Calculated properties

The (100) surface of AlNO4 (space group P21) (7.8 Å film) was studied in DFT (PBEsol), where its ionization potential equals 7.99 eV.
A nanosheet of MoS₂ was studied in DFT (PBE), where its ionization potential equals 5.95 eV.
Within DFT (PBE), a (11-20)-oriented surface of trigonal Si₃GeSn₂ (space group P3m1) (d_slab = 6.3 Å, hydrogen termination) is found to have an ionization potential of 4.74 eV.
Within r2SCAN+D3(BJ), a (010)-oriented surface of beta-Ga₂Se₃ (space group Cc) (d_slab = 12.0 Å) is found to have an ionization potential of 5.72 eV.
Within PW91, a nanosheet of hexagonal In₂SeS (space group P6₃mc) (2-layer slab) (remark: doubtful) is found to have an ionization potential of 5.80 eV.
Within DFT (PBE), the (110) surface of chalcopyrite CuInS2 (space group I-42d) (7.9 Å film) is found to have an ionization potential of 5.11 eV. As measured, CuInS2 (I-42d) has an ionisation energy of 5.05 eV.
Within PBE+D3(BJ), a nanosheet of 4H-SnSe₂ (space group P6₃mc) (3-layer slab) (remark: doubtful) is found to have an ionization potential of 5.86 eV.
Within BLYP, the (010) surface of Na2MnCl4 (space group Pbam) (5.9 Å film) is found to have an ionization potential of 4.78 eV.
Within DFT (PBE), the (010) surface of Cd5SeTe4 (space group R3m) (9.1 Å film) is found to have an ionization potential of 5.25 eV.
Within revPBE, a (11-20)-oriented surface of rhombohedral GaAlSb₂ (space group R3m) (d_slab = 6.6 Å) is found to have an ionization potential of 4.53 eV.
A sheet of HfSeS (space group Cm) (1 layer) was studied in HSE06@PBE, where its ionization potential equals 6.40 eV.
A (100)-oriented surface of tetragonal MgZn₄S₅ (space group I-4) (d_slab = 12.8 Å) was studied in DFT (PBE), where its ionization potential equals 6.02 eV.